Simulation summary

## Na6CoBr8 (space group R-3m)
r²SCAN+U+rVV10 results
energy separation to the next valence band of the same spin: 0.05 eV

## BiNiO3 (space group P21/m)
r²SCAN+U results
energy separation to the next valence band of the same spin: 0.01 eV

## KTiBr4 (space group P-1)
r²SCAN+U+rVV10 results
energy separation to the next valence band of the same spin: 0.00 eV

## W2OF8 (space group P1)
r²SCAN+U+rVV10 results
energy separation to the next valence band of the same spin: 0.05 eV

## Li2NiSnO4 (space group I-4m2)
r²SCAN+U results
energy separation to the next valence band of the same spin: 0.14 eV

## KGdSe2 (space group R-3m)
r²SCAN+rVV10 results
energy separation to the next valence band of the same spin: 0.00 eV

## CuNiO2 (space group C2/m)
r²SCAN+U results
energy separation to the next valence band of the same spin: 0.79 eV

## Cs2PuO4 (space group I4/mmm)
DFT (r2SCAN) results
energy separation to the next valence band of the same spin: 0.74 eV

## BiFeF6 (space group R-3)
r²SCAN+U results
energy separation to the next valence band of the same spin: 0.50 eV

## FeCr(PO4)2 (space group R3)
r²SCAN+U results
energy separation to the next valence band of the same spin: 0.00 eV
energy offset to the valence-band maximum of the other spin channel: 0.61 eV

## CsVIO6 (space group P312)
DFT (r2SCAN) results
energy separation to the next valence band of the same spin: 1.90 eV

## Gd2W3O12 (space group Pbcn)
DFT (r2SCAN) results
energy separation to the next valence band of the same spin: 0.00 eV

## Ba2SrCo2O6 (space group R-3m)
r²SCAN+U results
energy separation to the next valence band of the same spin: 0.00 eV

## CsPb2CeCl8 (space group P2/m)
r²SCAN+U results
energy separation to the next valence band of the same spin: 1.32 eV
energy offset to the valence-band maximum of the other spin channel: 1.32 eV

## Cu2InO4 (space group I41/a)
DFT (r2SCAN) results
energy separation to the next valence band of the same spin: 0.96 eV

## CsKUF6 (space group P312)
r²SCAN+U results
energy separation to the next valence band of the same spin: 0.32 eV